[r²SCANh] rhombohedral GaBiO3 (space group R3c, #161): optical dielectric constant = 5.21, frequency of the lowest Γ-point optical mode = 79 cm⁻¹, frequency of the highest optical mode at the Γ point (LO–TO splitting included) = 711 cm⁻¹
[hybrid DFT (HSE06)] monoclinic W2Sr3O9 (space group C2/c, #15): optical dielectric constant = 4.02, frequency of the lowest Γ-point optical mode = 26 cm⁻¹, frequency of the highest optical mode at the Γ point (LO–TO splitting included) = 918 cm⁻¹
[PBE0] orthorhombic Dy4CaRaO8 (space group Pmc21, #26): optical dielectric constant = 3.79, frequency of the lowest Γ-point optical mode = 39 cm⁻¹, frequency of the highest optical mode at the Γ point (LO–TO splitting included) = 652 cm⁻¹
[r²SCAN0] α-quartz BeF2 (space group P3121): optical dielectric constant = 1.75, frequency of the lowest Γ-point optical mode = 97 cm⁻¹, frequency of the highest optical mode at the Γ point (LO–TO splitting included) = 1019 cm⁻¹
[DFT (r2SCAN)] cubic Cu3Y3Sb4 (space group I-43d, #220): optical dielectric constant = 22.57, frequency of the lowest Γ-point optical mode = 77 cm⁻¹, frequency of the highest optical mode at the Γ point (LO–TO splitting included) = 204 cm⁻¹, average frequency ω_avg of the polar lattice vibrations = 113 cm⁻¹
[r²SCANh] trigonal Zn3CdO4 (space group P3m1, #156): optical dielectric constant = 4.45, frequency of the lowest Γ-point optical mode = 46 cm⁻¹, frequency of the highest optical mode at the Γ point (LO–TO splitting included) = 596 cm⁻¹
[hybrid DFT (HSE06)] orthorhombic Ti3Sr2O8 (space group Cmm2, #35): optical dielectric constant = 4.69, frequency of the lowest Γ-point optical mode = 86 cm⁻¹, frequency of the highest optical mode at the Γ point (LO–TO splitting included) = 885 cm⁻¹
[hybrid DFT (HSE06)] monoclinic samarium pyrogermanate (Sm2Ge2O7) (space group C2/m, #12): optical dielectric constant = 3.17, frequency of the lowest Γ-point optical mode = 68 cm⁻¹, frequency of the highest optical mode at the Γ point (LO–TO splitting included) = 988 cm⁻¹
[DFT (r2SCAN)] tetragonal AgKO (space group I4/mmm, #139): optical dielectric constant = 3.65, frequency of the lowest Γ-point optical mode = 47 cm⁻¹, frequency of the highest optical mode at the Γ point (LO–TO splitting included) = 547 cm⁻¹
[HSEsol] cadmium tin phosphide chalcopyrite: optical dielectric constant = 9.82, frequency of the lowest Γ-point optical mode = 62 cm⁻¹, frequency of the highest optical mode at the Γ point (LO–TO splitting included) = 371 cm⁻¹; vs expt.: electronic permittivity = 10 (chalcopyrite, 300 K, unpolarized, infrared)
[DFT (r2SCAN)] zinc blende beryllium sulfide: optical dielectric constant = 4.93, frequency of the lowest Γ-point optical mode = 560 cm⁻¹, frequency of the highest optical mode at the Γ point (LO–TO splitting included) = 671 cm⁻¹
[hybrid DFT (HSE06)] BaTa2O6 (space group P-31m): optical dielectric constant = 3.50, frequency of the lowest Γ-point optical mode = 34 cm⁻¹, frequency of the highest optical mode at the Γ point (LO–TO splitting included) = 786 cm⁻¹